Simulation summary

In2BeS4 (I-42m) by r2SCAN → density 3.81 g/cm³, energy above competing phases 19 meV/atom, cohesive energy 3.79 eV/atom
Ba2SbI (R-3m) by r2SCAN+rVV10 → density 4.81 g/cm³, energy above competing phases -26 meV/atom, cohesive energy 3.85 eV/atom
Ca2SbI (R-3m) by r2SCAN+rVV10 → density 4.00 g/cm³, energy above competing phases 14 meV/atom, cohesive energy 3.65 eV/atom
MnP-type RhSb by r2SCAN → density 10.01 g/cm³, energy above competing phases -69 meV/atom, cohesive energy 4.52 eV/atom, states at Fermi level 0.37 per eV per atom [measured: density = 10.27 g/cm³ (MnP type, bracketed value, consistent with X-ray cell)]